Simulation summary

InGa5P2As4 (No. 6)
functional: PET-OMat-S (machine-learned potential)
isotropic shear modulus μ (Hill approximation): 37.30 GPa
E_VRH: 92.89 GPa
highest phonon frequency at q = 0 for the cell used in the calculation: 334.3 cm^-1
excess enthalpy over a mechanical mixture of Pm In3PAs2 and Pm Ga3PAs2: 12.71 meV per atom
VRH Poisson's ratio: 0.245
empirically estimated Vickers hardness: 5.632 GPa

LuScS2Br2, Lu_Sc^{0} center in a sheet, 36-atom supercell
functional: HSE06
calculated largest E_g near the Fermi energy: 3.459 eV
calculated electronic gap between occupied and empty levels: 3.459 eV

haradaite (SrVSi2O7), S_O center (site 4 of 4), 1 of 28 replaced
functional: r2SCAN+rVV10
total magnetic moment per cell: 4 Bohr magnetons
max. atomic spin moment m_s: 0.780 Bohr magnetons

Li2Ba2SbBi (P-6m2), (11-20) surface, 9.8 Å film
functional: PBEsol
VBM depth below vacuum: 3.13 eV

Cr2InCl6 (No. 162), (11-20) surface plane, 12.4 Å thick
functional: PBEsol
workfunction: 5.29 eV

CsCaSbBr6 (P312), (11-20) surface, 7.3 Å film
functional: HISS
VBM depth below vacuum: 7.79 eV

Hf2TiN2 (C2/m)
functional: PBEsol+DMFT
calculated bandgap: 0.00 eV

CoCrP2 (No. 26)
functional: r²SCAN
mean density of states in a window of roughly ±0.2 eV centred on E_F: 0.323 states/eV per atom
electron spin polarization in an energy window around E_F: -24.01 %
max. atomic spin moment m_s: 1.488 Bohr magnetons

Co5Ni2Ge4 (P3m1), Ga substituting for Co (next to 7 Co, 6 Ge and 1 Ni), 1 in 15
functional: PBEsol
mean density of states in a window of roughly ±0.4 eV centred on E_F: 0.862 states/eV per atom
electron spin polarization in an energy window around E_F: -24.46 %
total magnetic moment per cell: 5.808 Bohr magnetons
max. atomic spin moment m_s: 1.045 Bohr magnetons

Mg2SnSiP4 (No. 82), (100) surface plane, 11.6 Å thick
functional: r2SCAN+rVV10
surface formation energy: 1.16 J m-2

GaAl3N2As2 (Pm), neutral Ga vacancy, 32-atom cell
functional: OFR2
mean density of states in a window of roughly ±0.4 eV centred on E_F: 0.226 states/eV per atom

Fe2NiGa (No. 139)
functional: PET-OMat-S (machine-learned potential)
formation energy: -0.16 eV per atom